First-principles data

ScZrTi [No. 187]
functional: DFT-r2SCAN
net magnetization: 0.16 μB/atom

Pd7Au5 [No. 12]
functional: DFT-r2SCAN
CIELAB lightness: 82
CIELAB a*: 0.00
CIELAB yellow-blue coordinate b*: 4
C* (CIELAB color): 4

La4PtO7 [C2/m]
functional: r²SCAN shifted to the HSE06 gap
theoretical energy difference ΔE (absorption onset minus band gap): 1.66 eV
direct-transition absorption onset at α = 10 × 10⁴ cm⁻¹: 4.19 eV
direct-transition absorption coefficient α(589 nm): 0.00 per μm
η_max of an ideal 0.5 μm thick solar cell (direct transitions only): 1.6 %

BaBiF5 [No. 57]
functional: DFT-HSE06
theoretical bandgap: 6.90 eV